With EAM (force field), we obtain for Cu5Ni3 (space group Cmmm) a min. optical phonon freq. at Γ (imag. as negative) of 118.0 cm^-1.
With DFT-PBEsol, we obtain for OSmSn (space group P4/nmm, no. 129) a min. optical phonon freq. at Γ (imag. as negative) of 37.74 cm^-1.
Calculations on AgAuLa₄Sn₄ (space group Cm, no. 8) with PET-OMAD-S (machine-learned potential) yield a min. optical phonon freq. at Γ (imag. as negative) of 39.16 cm^-1.
Calculations on W3Nb3Pt2 (space group Pmm2) with DFT-PBEsol yield a min. optical phonon freq. at Γ (imag. as negative) of 69.54 cm^-1.
Calculations on Be₃Cd₂Te₅ (space group I4̄m2, no. 119) with PET-OMat-S (machine-learned potential) yield a min. optical phonon freq. at Γ (imag. as negative) of 35.69 cm^-1.
With rVV10, we obtain for CCuNO (space group Cm, no. 8) a min. optical phonon freq. at Γ (imag. as negative) of 40.47 cm^-1.
Calculations on Cd5Mg2STe6 (space group Cm) with PET-OMat-S+D3(BJ) (machine-learned potential) yield a min. optical phonon freq. at Γ (imag. as negative) of 27.37 cm^-1.
Calculations on Cu₆GeSe₈W (space group F4̄3m, no. 216) with PET-OMAD-S (machine-learned potential) yield a min. optical phonon freq. at Γ (imag. as negative) of 41.62 cm^-1.
With PET-OMAD-S (machine-learned potential), we obtain for As₄W₃ (space group I4/mmm, no. 139) a min. optical phonon freq. at Γ (imag. as negative) of 64.28 cm^-1.
With PET-MAD-S 1.6 (machine-learned potential), we obtain for Ge₃Si₅W₄ (space group Cm, no. 8) a min. optical phonon freq. at Γ (imag. as negative) of 111.6 cm^-1.
With MACE-MPA-0 (machine-learned potential), we obtain for Cu₂Ga₂HgS₅ (space group Cm, no. 8) a min. optical phonon freq. at Γ (imag. as negative) of 31.02 cm^-1.
Calculations on O₅Pb₂Ti₂ (space group P4/mmm, no. 123) with HSE12s yield a min. optical phonon freq. at Γ (imag. as negative) of -171.2 cm^-1.
With PET-OMat-S (machine-learned potential), we obtain for Au₂CoCuSn₄ (space group P3m1, no. 156) a min. optical phonon freq. at Γ (imag. as negative) of 46.04 cm^-1.
Calculations on Al₇NP₆ (space group R3m, no. 160) with MACE-MPA-0 (machine-learned potential) yield a min. optical phonon freq. at Γ (imag. as negative) of 54.81 cm^-1.
With hybrid DFT (HSE06), we obtain for Al₅Nb (space group R32, no. 155) a min. optical phonon freq. at Γ (imag. as negative) of 156.4 cm^-1.
Calculations on W2Ir3Ni3 (space group P-6m2) with SevenNet-l3i5 (machine-learned potential) yield a min. optical phonon freq. at Γ (imag. as negative) of 71.84 cm^-1.
With PET-MAD-S 1.6 (machine-learned potential), we obtain for AlNb₃Ru₄ (space group R3̄m, no. 166) a min. optical phonon freq. at Γ (imag. as negative) of 116.7 cm^-1.
Calculations on HgInSbSe (space group R3m, no. 160) with DFT-PBEsol yield a min. optical phonon freq. at Γ (imag. as negative) of 24.63 cm^-1.
Calculations on C2N2O6S2 (space group C2/c) with rVV10 yield a min. optical phonon freq. at Γ (imag. as negative) of 48.86 cm^-1.
With PET-OMat-S (machine-learned potential), we obtain for CoPt2Cu2Al (space group Fmm2) a min. optical phonon freq. at Γ (imag. as negative) of -103.6 cm^-1.
With DFT-PBEsol, we obtain for Ge₆MoZr₂ (space group C222, no. 21) a min. optical phonon freq. at Γ (imag. as negative) of 91.54 cm^-1.
With PET-OMAD-S (machine-learned potential), we obtain for CuTe₂Y (space group C2/m, no. 12) a min. optical phonon freq. at Γ (imag. as negative) of 47.55 cm^-1.
With SevenNet-0+D3(BJ) (machine-learned potential), we obtain for C₅H₄F₂OS₂ (space group C2/c, no. 15) a min. optical phonon freq. at Γ (imag. as negative) of 39.74 cm^-1.
With PET-OMat-S (machine-learned potential), we obtain for Ti4Fe5Ga (space group P4/mmm) a min. optical phonon freq. at Γ (imag. as negative) of 74.10 cm^-1.